r2SCAN+D3(BJ) predicts that ZnGa2S4 (R3m) has a V/N of 19.7 Å3/atom. DFT-PBEsol gives Pt3In7 (Im-3m) (remark: doubtful) an average DOS within approximately ±0.4 eV of the Fermi level of 0.267 states/eV per atom. DFT-PBE predicts that La3Mn4Ni9B2 (P6/mmm) has a cell length a of 5.198 Å and a c of 10.97 Å. DFT-PBEsol gives Mg2CdZnO4 (P3m1) (+4.5% shear strain between [1-100] and [0001]) (remark: without LO-TO splitting) a highest-frequency Γ mode without LO–TO splitting of 620 cm⁻¹.